* bimolecular gas-phase exchange Mo(CH3)2Cl2 + Al(CH3)3 → Mo(CH3)3Cl + Al(CH3)2Cl: ωB97X-D3(BJ) Mo-C distance (new bond in the first product) 2.08 Å, Mo-C Mayer bond order (new bond in the first product) 1.08, Hirshfeld charge on the Mo in the first product 0.65 e, Al-Cl distance (new bond in the second product) 2.11 Å, Al-Cl Mayer bond order (new bond in the second product) 1.14, Hirshfeld charge on the Al in the second product 0.58 e